| crystal | space group | case | functional | average DOS within approximately ±0.4 eV of the Fermi level [states/eV per atom] |
|---|---|---|---|---|
| La2NbIr4Ge3 | P-4m2 | - | r2SCAN+SOC | 0.570 |
| Pt2Ni3B2 | C2/m, #12 | - | r2SCAN+rVV10 | 0.559 |
| FeRhS4 | P21/c, #14 | - | r2SCAN | 0.609 |
| TaNb4Se2S2 | C2/m, #12 | neutral missing selenium atom (v_Se), 27-atom simulation cell | GFN1-xTB (tight binding) | 1.463 |